DFT-r2SCAN gives the complex formed by a fluorine atom occupying a carbon lattice site and a phosphorus atom occupying a carbon lattice site (F_C–P_C) in 4H-silicon carbide (remark: F_C–P_C(+4) may not be converged) a lowest energy found relative to the nearest pair (charge +4, 4.35 Å apart) of -0.21 eV and a lowest energy found relative to the nearest pair (charge +4, 4.36 Å apart) of -0.24 eV.

DFT-HSE06 predicts that Ba2CaSeO6(111) (Fm-3m) (terminated by a half layer of Ca over Ba, from the bulk band edges) has an ionization potential of 3.80 eV.